Computed values

Task: estimate the G0W0@ωB97X-D3(BJ)//ωB97X-D3(BJ) result for gaseous BMe2(SMe) (name: (methanethiolato)dimethylborane).
Answer: negative of the energy of occupied level 1 relative to vacuum, counted from the highest, degenerate levels grouped 9.6 eV, negative of the energy of occupied level 2 relative to vacuum, counted from the highest, degenerate levels grouped 10.6 eV, negative of the energy of occupied level 3 relative to vacuum, counted from the highest, degenerate levels grouped 11.4 eV, negative of the energy of occupied level 4 relative to vacuum, counted from the highest, degenerate levels grouped 12.6 eV, negative of the energy of occupied level 5 relative to vacuum, counted from the highest, degenerate levels grouped 13.8 eV and negative of the energy of occupied level 6 relative to vacuum, counted from the highest, degenerate levels grouped 14.4 eV

Task: estimate the RPBE//rev-vdW-DF2 result for the reaction Ru(CH3)Cp(CO)2* → RuCp(CO)2* + CH3* on Ru(0001) precovered with 7.5 NH per nm² (surface cell area 1.59 nm²) (remark: the layer has a lower arrangement that the search missed; the reactant is unbound in this method, so this means little).
Answer: activation energy (E<sub>a</sub>) relative to the adsorbed reactant state 1.02 eV

Task: estimate the r2SCAN ΔSCF on r2SCAN+rVV10 geometries result for an O atom (bonded to Ru, and to As and Ga of the surface) of intact adsorbed RuO4 on clean GaAs(110) surface (surface coverage 0.74 nm⁻²) (remark: its lab check passed, but had no case like this; partly dissociated, with a bond stretched by over 18%; a bond of the surface opens; less sure, as electrons probably drifted into a level that the hole pulls down).
Answer: O 1s binding energy (referenced to the vacuum level of the adsorbate-free surface, calibrated to one measured line) 535.89 eV

Task: estimate the r2SCAN + T-matrix and Boltzmann transport result for a substitutional silicon impurity at the oxygen site in β-gallium oxide (C2/m) (three-coordinate oxygen site bonded to two tetrahedral gallium atoms, charge-neutral, silicon displaced from the site on relaxation, orientationally averaged) (remark: this method missed its lab check).
Answer: critical defect concentration for a 10% drop in κ<sub>L</sub> at 300 K 3.3e+19 cm⁻³ and critical defect concentration for a 50% drop in κ<sub>L</sub> at 300 K 6.3e+20 cm⁻³

Q: What does transition-state theory with Eckart tunneling on r2SCAN-D4//ωB97X-D3(BJ) give for the gas-phase protolysis Ta((CH3)3CN)(N(CH3)2)3 + H2O2 → Ta((CH3)3CN)(N(CH3)2)2(OOH) + HN(CH3)2 (remark: the same calculation in ωB97M-V missed its lab check on rates; part of the path wasn't followed, so the barrier may be higher; overstated, as the saddle lies below the reactants)?
A: The log₁₀[k<sub>∞</sub>(100 °C)/(cm³ molec⁻¹ s⁻¹)] is -9.6, the log₁₀[k<sub>∞</sub>(200 °C)/(cm³ molec⁻¹ s⁻¹)] is -10.5, the log₁₀[k<sub>∞</sub>(300 °C)/(cm³ molec⁻¹ s⁻¹)] is -11.2 and the log₁₀[k<sub>∞</sub>(400 °C)/(cm³ molec⁻¹ s⁻¹)] is -11.7.

Q: What does DFT-r2SCAN give for a substitutional antimony impurity at the tin site adjacent to an oxygen vacancy in rutile tin dioxide (ground-state structure at each charge state q) (remark: not checked against measurements)?
A: The ΔV<sub>rel</sub> (q = +1, E<sub>F</sub> = E<sub>V</sub>) is 0.9 Å³, the relaxation volume (charge state +1, electron reservoir at the CBM) is 9.5 Å³, the dΔE_f/dε for (001) in-plane biaxial strain (positive in tension), q = +1, ε<sub>F</sub> = 0 at the VBM is -33 meV/% and the formation energy strain slope, uniaxial tension ∥ [100], q = +1, E<sub>F</sub> − E<sub>VBM</sub> = 0 is -7 meV/%.

Task: estimate the r2SCAN+rVV10 result for the reaction Ge-H* + AlCl3 → Ge-AlCl2* + HCl (ligand exchange on a hydrogen-ended surface) on H-passivated Ge(100)-(2×1), each dimer atom bonded to one H (1.28 nm² surface cell) (remark: not checked against measurements).
Answer: energy of adsorption before reaction, with negative values for bound states -0.87 eV

Task: estimate the r2SCAN ΔSCF on r2SCAN+rVV10 geometries result for a surface N atom (bonded to 3 Ga, and to Al of the adsorbate; 0.2 Å above the adsorbate-free surface's top heavy atom; one of 2 alike) beside reacted AlMe2Cl (split into CH3AlCl (on Ga and N) and CH3 (on Ga)) on clean GaN(10-10) surface (surface coverage 1.01 nm⁻²) (remark: its lab check passed, but had no case like this; other products may be lower).
Answer: N 1s binding energy (referenced to the vacuum level of the adsorbate-free surface, calibrated to one measured line) 401.64 eV, ΔBE(N 1s) vs. the substrate peak -0.15 eV, ΔBE_initial(N 1s) vs. substrate peak -0.23 eV and final-state (screening) contribution to the N 1s binding energy shift from the substrate line 0.08 eV

Q: What does r2SCAN with HSE06 band edges give for Fe on La's site in hexagonal La2O3 (P-3m1) (remark: less sure for a partly filled d or f shell; r2SCAN misplaces the host's 4f levels; the host's gap may be too narrow; this method missed its lab check)?
A: The (0/-1) level relative to the valence band maximum is 3.33 eV, the (0/-1) level's depth below the conduction band minimum is 1.96 eV, the (-1/-2) level relative to the valence band maximum is 4.24 eV and the (-1/-2) level's depth below the conduction band minimum is 1.05 eV.

Task: estimate the HSE06 on r2SCAN geometries result for an O atom (bonded to 1 In and 3 Zn; 3.84 Å from the defect) at interstitial H (charge -1; as a hydroxyl; nearest metals Zn at 2.4 Å, In at 2.5 Å, Zn at 2.6 Å, In at 2.7 Å and Zn at 2.7 Å) in amorphous oxide of In and Zn in the atomic ratio 1:2 (remark: such values missed their lab check; a learned potential made the glass; it may ionize in a larger cell; metals trap two of the electrons, and in HSE06 such forms are almost never as stable as charge +1).
Answer: ¹⁷O C_Q -1.53 MHz

Q: What does BEEF-vdW on rev-vdW-DF2 geometries give for an ordered monolayer of the thiol C8H18S (R-SH → RS* + ½ H2, R = octyl) on pristine NiAl(110) (surface density 3.46 molecules per nm², 2 in each cell) (remark: not checked against measurements)?
A: The average reaction energy per adsorbate (uncoated surface and gas as reference, negative = favourable) is -1.28 eV and the bare-surface work function Φ<sub>0</sub> is 4.91 eV.

Task: estimate the r2SCAN-D4//ωB97X-D3(BJ) result for the reactant complex of the gas-phase ligand exchange Co(tmeda)Cl2 + SiH3N(CH3)2 → Co(N(CH3)2)(tmeda)Cl + SiH3Cl (quartet; tmeda: tetramethylethylenediamine) (remark: not checked against measurements).
Answer: enthalpy at 298 K with respect to the infinitely separated reactants -24.8 kJ mol⁻¹

Task: estimate the HSE06-D3(BJ)//r2SCAN+rVV10 result for the etch step (*N)2(*NH)Si(CH3) + HF(g) → (*N)2(*NH)SiF + CH4(g) (HF replacing CH3) on β-Si<sub>3</sub>N<sub>4</sub>(0001) with NH<sub>2</sub> and NH coverages of 6.0 and 6.0 nm⁻² (1.50 nm² surface cell) (remark: not checked against measurements).
Answer: energy change on adsorption of the intact reactant (negative if bound) -0.72 eV, energy of the separated products relative to the separated reactants -1.67 eV, E(adsorbed products) − E(separated reactants) -1.83 eV and desorption energy E<sub>des</sub> of the volatile product 0.16 eV

Q: What does DFT-r2SCAN give for a normal Ge-Ge bond close to the Ge(001)/GeO<sub>2</sub> interface in model 2 (0.0 Å into the Ge from interface 1, total charge 0, reaction: Ge-Ge + H2O → Ge-OH + H-Ge) (remark: one path at one site in one model; the bonds that change differ from those named; not checked against measurements)?
A: The ΔE<sub>IS</sub> vs. neutral site + H<sub>2</sub>O(g) is -0.23 eV, the apparent reaction barrier measured from the isolated neutral site and gaseous H<sub>2</sub>O is 1.51 eV and the final-state energy on the reaction path, measured from the unreacted neutral site and isolated H<sub>2</sub>O is 0.51 eV.

Q: What does PBEsol on HSE06 geometries give for La on Hf's site next to Ta on Hf's site in monoclinic HfO2 (P21/c) (charge +1, spin 1/2, about C1 symmetry)?
A: The integrated spin density summed over all Hf sites is -0.02 electrons, the integrated spin density summed over all La sites is 0.03 electrons, the integrated spin density summed over all O sites is 0.99 electrons and the integrated spin density summed over all Ta sites is 0.00 electrons.

Task: estimate the HSE06-D3(BJ) on r2SCAN+rVV10 geometries result for a free-standing 1H-MoS<sub>2</sub> monolayer with one top-face S monovacancy and a single O atom on the sheet (remark: r2SCAN+rVV10 missed the one such barrier measured; bonds of the sheet break open; the guest pulls one of the sheet's atoms from its place; partly strain, at r2SCAN+rVV10's lattice constant).
Answer: transition-state energy for permeation relative to the free atom -0.42 eV, E<sub>TS</sub> for penetration relative to ½ O<sub>2</sub> 2.26 eV and saddle-point energy for passage through the sheet, relative to the pristine-sheet adatom 2.78 eV

Task: estimate the DFT-r2SCAN result for a Ga atom (bonded to 5 O; 3.72 Å from the defect) at interstitial H (charge +1; as a hydroxyl; nearest metals In at 2.7 Å, In at 2.7 Å, In at 2.8 Å, Ga at 3.1 Å and In at 3.5 Å) in amorphous oxide of In and Ga in the atomic ratio 3:1 (remark: not checked against measurements; a learned potential made the glass; without the cell's charged background, about 0.2 eV higher per unit of positive charge; with the core hole its sign may differ).
Answer: initial-state chemical shift of the Ga 1s binding energy from its mean in the defect-free film 0.01 eV and Ga 1s binding energy shift without final-state effects, relative to the same atom in the absence of the defect 0.03 eV

Q: What does DFT-r2SCAN give for Nb at the Cu(111)/Ru(0001) coincidence interface (0.72 nm² of interface per solute atom, supercell with 13:12 surface cells, rotation angle 16.1°, in-plane strains in Ru of -2.7% and -2.7%) (remark: not checked against measurements; an idealized interface, with no sites tried inside the Ru; the conductor would break within itself first)?
A: The solute free-surface segregation energy, Cu fracture surface vs bulk Cu substitutional site (negative if favourable) is -0.33 eV.

Q: What does DFT (LDA) give for a periodically repeated stack of (100)-oriented TiO<sub>2</sub> and ZrO<sub>2</sub> layers on a common anatase lattice (2 and 2 cation planes in turn, stress-free, space group Pc, the ideal anatase cell's axes) (remark: the same calculation in PBEsol on the r2SCAN+rVV10 structure missed its lab check; its symmetry isn't settled)?
A: The a-axis high-frequency permittivity ε<sub>∞</sub> is 5.64, the high-frequency dielectric constant along b is 5.46 and the cc component of the high-frequency dielectric tensor ε<sub>∞</sub> is 5.21.

Q: What does LAK on r2SCAN geometries give for an O atom (bonded to 3 Ga at 1.86 to 1.88 Å) in amorphous oxide of Ga and Zn in the atomic ratio 5:1 (quenched structure 7, no defects) (remark: such values missed their lab check; a learned potential made the glass)?
A: The ¹⁷O C_Q is 5.84 MHz.

Q: What does rev-vdW-DF2 give for the band of the rock of CH3 bonded to Si (the higher in wavenumber of 2 such; 2 modes per cell) at the reacting site after the step O-H* + SiMe3(OEt) → O-SiMe2(OEt)* + CH4 on amorphous SiO<sub>2</sub> surface carrying 4.1 × 10¹⁴ OH/cm² (cell area 1.5 nm²) (remark: such values missed their lab check in r2SCAN+rVV10; one small patch, and a learned potential made the glass; the product may have lower forms)?
A: The harmonic freq. (intensity-weighted avg.) is 832 cm-1.

Q: What does DFT-PBEsol give for cadmium telluride (F-43m) (under uniaxial strain perpendicular to (111), in-plane lattice parameters fixed)?
A: The true stress at 1.2% elongation is 0.80 GPa, the true stress at 3% elongation is 1.96 GPa, the true stress at 6% elongation is 3.70 GPa, the true stress at 9% elongation is 5.15 GPa, the true stress at 12% elongation is 6.14 GPa and the true stress at 14.2% elongation is 6.43 GPa.

Q: What does ωB97M(2) with measured sublimation enthalpies give for the reaction Co(acac)2(g) + (CH3)3CNH2(g) → Co(s) + 2 OCHCHCO(g) + CHCNH2(g) + 3 C2H6(g) (acac: acetylacetonate) (remark: the same calculation in ωB97M-V missed its lab check)?
A: The Δ<sub>r</sub>H(298 K) is 5.62 eV.

Q: What does TASK give for Ga-vacancy defect near the interface of a pseudomorphically strained Al<sub>0.25</sub>Ga<sub>0.75</sub>N epilayer on GaN(0001) (3.5 Å into the Al<sub>0.25</sub>Ga<sub>0.75</sub>N from interface 2, the N-face (000-1) of GaN against Al<sub>0.25</sub>Ga<sub>0.75</sub>N, site bonded to 4 N) (remark: one site in one model; the same calculation in HSE06 missed its lab check)?
A: The U_eff (q = -1) is 0.38 eV and the U_eff (q = -2) is 0.41 eV.

Task: estimate the LAK on r2SCAN geometries result for Ia-3 In<sub>2</sub>O<sub>3</sub> with 9.5×10²⁰ Mn atoms/cm³ occupying 3.12% of the In positions (neutral dopant in a periodic supercell, site coordinated by 6 O, undoped r2SCAN lattice parameters, site symmetry 2, without SOC) (remark: not checked against measurements; another form is close in energy, and other methods may prefer it).
Answer: ΔE on doping, lowest split VBM level (majority spin) -0.048 eV, spectral weight of the lowest level of the split valence band edge (majority spin) 13 %, doping-induced shift of the second-lowest level of the split valence band edge (majority spin) 0.010 eV, spectral weight of the second-lowest-energy component of the split valence band maximum in the majority-spin channel 67 %, majority-spin doping shift of the third-lowest VBM split level 0.181 eV and majority-spin spectral weight of the third-lowest split valence-band-edge level 13 %

Q: What does ωB97M-V//ωB97X-D3(BJ) give for the gas-phase ligand exchange Cu(hfac)(cod) + AlH3 → CuH(cod) + AlH2(hfac) (cod: 1,5-cyclooctadiene, hfac: hexafluoroacetylacetonate)?
A: The transmission coefficient κ (Eckart tunneling, highest TS, 100 °C) is 1, the transmission coefficient κ (Eckart tunneling, highest TS, 200 °C) is 1, the transmission coefficient κ (Eckart tunneling, highest TS, 300 °C) is 1 and the transmission coefficient κ (Eckart tunneling, highest TS, 400 °C) is 1.

Task: estimate the ωB97M-V//ωB97X-D3(BJ) result for the product complex of the gas-phase silylation Sc(Me-amd)Cp2 + SiH4 → Sc(Me-amd)(SiH3)Cp + CpH (singlet; Me-amd: N,N'-dimethylacetamidinate) (remark: not checked against measurements).
Answer: enthalpy at 298 K with respect to the infinitely separated reactants 146.0 kJ mol⁻¹

Q: What does r2SCAN ΔSCF on r2SCAN+rVV10 geometries give for a C atom (bonded to 3 H and Si; one of 3 alike) of intact adsorbed SiHMe3 on distorted form of the adsorbate-free c-TaN(100) surface (surface coverage 0.65 nm⁻²) (remark: not checked against measurements; the thin slab distorts; the surface is metastable, as it has a lower form; the slab is probably too thin, so it may be 0.4 eV off; at best metastable, as a reacted form is lower; the hole is probably overscreened in this small cell)?
A: The core-level C 1s binding-energy shift (relative to C bonded to 3 H and Si in gaseous SiHMe3, after adding the adsorbate-free surface's work function) is -1.08 eV and the final-state (screening) part of the C 1s shift (relative to C bonded to 3 H and Si in gaseous SiHMe3, after adding the adsorbate-free surface's work function) is -2.09 eV.

Task: estimate the ωB97M-V//ωB97X-D3(BJ) result for the gas-phase dissociative electron attachment e⁻ + Co(acac)(C2H4) → Co(C2H4) + acac⁻ (acac: acetylacetonato) (remark: not checked against measurements; a ground state's spin is unsure; spin-contaminated).
Answer: thermochemical threshold E<sub>th</sub>(0 K) 1.97 eV

Task: estimate the DFT-HSE06 result for a nickel interstitial in α-alumina (R-3c) (μ<sub>tot</sub>(q = +2) = 2 μB, μ<sub>tot</sub>(q = +1) = 1 μB) (remark: such values missed their lab check).
Answer: lattice relaxation energy in charge state +2, starting from the relaxed structure of charge state +1 1.53 eV, dimensionless Huang–Rhys coupling constant S for the defect relaxing in charge state +2 from its charge +1 geometry 20, effective phonon energy at charge +2, +2/+1 configuration coordinate 70 meV, lattice relaxation energy in charge state +1, starting from the relaxed structure of charge state +2 1.53 eV, dimensionless Huang–Rhys coupling constant S for the defect relaxing in charge state +1 from its charge +2 geometry 20 and effective phonon energy at charge +1, +2/+1 configuration coordinate 68 meV

Task: estimate the DFT-r2SCAN result for a Zn atom (with a share of the trapped electrons; neighbours O at 2.05, 2.05 and 2.09 Å; nearest metal Ga at 2.54 Å; 2.11 Å from the defect) at an O vacancy holding one H (charge -1; as H on metal; the missing O was bonded to 2 Ga and 2 Zn; nearest metals Ga at 1.8 Å, Zn at 2.1 Å, Zn at 2.1 Å, Ga at 2.4 Å and Ga at 3.3 Å) in amorphous Ga-Zn oxide (Ga:Zn = 2:1) (remark: a learned potential made the glass; metals trap two of the electrons; includes a lasting rearrangement of the glass).
Answer: increase in s-electron count within the atomic sphere relative to the same atom without the defect 0.07

Task: estimate the PBEsol on HSE06 geometries result for a substitutional aluminum impurity at the zirconium site adjacent to a substitutional titanium impurity at the hafnium site in ordered Hf<sub>0.5</sub>Zr<sub>0.5</sub>O<sub>2</sub> (Pc) (polar orthorhombic phase, Hf and Zr in alternate (001) planes, charge -2, spin 1/2, about C1 symmetry, nucleus: Al with 6 O at 1.91 to 2.12 Å, part of the defect, 4.11 Å from the atom with the most spin).
Answer: quadrupole coupling constant C<sub>Q</sub>(²⁷Al) -4.12 MHz and net unpaired spin inside the atomic Voronoi polyhedron 0.000 electrons